{"formula": "TiV₃Fe₄", "sg": "P4/mmm", "xc": "r²SCAN", "mean imaginary part of the interband dielectric function from 800 to 2500 nm": 30}
{"formula": "Ti₇O₁₃", "sg": "P1̄", "xc": "r2SCAN+U", "valence-band effective DOS at 300 K [cm⁻³]": 2.7e+20, "energy separation to the next valence band of the same spin [eV]": 0.08, "absolute energy difference between the majority- and minority-spin VBMs [eV]": 0.17}